DFT results

Cl on O's site in a stack of monoclinic HfO2(001) between TaN(001) electrodes, 2.2 Å from the electrode's outer plane at interface 1, at a site bonded to 2 Hf + 1 Ta, 7.5×10¹³ per cm²; DFT-r2SCAN (remark: one site in one model); Bader electron transfer from the defect to the electrode 0.25; d(Cl–Ta), shortest bond of the Cl atom 2.48 Å; Q_Bader(Cl) -0.77 e
TiN(001)/a-HfO2/TiN(001) stack with an interstitial O, 1.7 Å from the outermost electrode layer at interface 1, areal density 8.6×10¹³ cm⁻²; DFT-r2SCAN (remark: one site in one model; the defect moves or rebonds away from this site); Bader electron transfer from the defect to the electrode -0.92; d(O–Ti), shortest bond of the O atom 1.89 Å; Q_Bader(O) -1.27 e
interstitial O in a stack of monoclinic HfO2(010) between W(110) electrodes with 5.6 more O per nm², 1.5 Å from the electrode's outer plane at interface 1, 9.4×10¹³ per cm²; DFT-r2SCAN (remark: one site in one model); Bader electron transfer from the defect to the electrode -1.01; d(O–Hf), shortest bond of the O atom 2 Å; Q_Bader(O) -1.22 e
O interstitial in an Mo(110)/amorphous Al2O3/Mo(110) stack, 2.1 Å from the outermost electrode layer at interface 1, areal density 8.9×10¹³ cm⁻²; DFT-r2SCAN (remark: one site in one model); Bader electron transfer from the defect to the electrode -0.56; d(O–Al), shortest bond of the O atom 1.72 Å; Q_Bader(O) -1.64 e